Calculated properties

| formula | case | method | directional harmonic mean hole mass ⟨1/mh*⟩⁻¹ [m0] |
|---|---|---|---|
| B1 sodium bromide | at 4 GPa | GGA-PBE | 0.857 |